Task: estimate the ωB97M-V//r2SCAN+rVV10 result for a full inhibitor layer of 1-octanethiol (bound by OctSH + OH* → C8H17S* + H2O) on amorphous HfO2 with 6.7 OH per nm² (1.19 nm² cell, 4.2 molecules per nm²) (remark: r2SCAN+rVV10 missed its lab check on layers' densities and losses; one patch of a glass that a learned potential made; the full layer is unfavourable at 200 °C and 100 Pa).
Answer: mean reaction energy per molecule -0.30 eV